Computed values

[r2SCAN+SOC] Y5SbSe4 in C2/m, #12, point defect Br_Se (site 2 of 2), 1 out of 20: density of states within about 0.4 eV of the Fermi level = 0.475 states/eV per atom